formula & space group & case & functional & remark & result \\
\hline
cubic TiNiCoAl & F-43m & - & r²SCAN & doubtful: a missing or small moment may come from starting with too little spin, or none & density 6.512 g/cm3; average distance from each atom to its closest neighbor 2.517 Å; lattice parameter a 5.812 Å \\
tetragonal TaGaCo2 & I4/mmm & - & GGA-PBEsol & - & net magnetization 0.48 μ_B/atom \\
tetragonal MgRh2NiC & P4/mmm & -0.8% biaxial strain in the (110) plane & GGA-PBEsol & - & lowest zone-center optical phonon frequency (negative if imaginary) 106.6 cm^-1 \\
orthorhombic NaCuSe & Cmcm & at 6 GPa & r²SCAN & - & calculated band gap 1.56 eV \\